Compound, Symmetry, Method, Computed excess of the optical onset over the energy gap [eV], Energy at which direct absorption first reaches 10 per micrometre [eV], Direct optical absorption coefficient α at λ = 589 nm [per μm], Ideal PCE at 0.5 μm absorber thickness (direct transitions only) [%]
CsSb2, C2/m, r2SCAN+rVV10 shifted to the HSE06 gap, 0.50, 2.04, 13, 21.0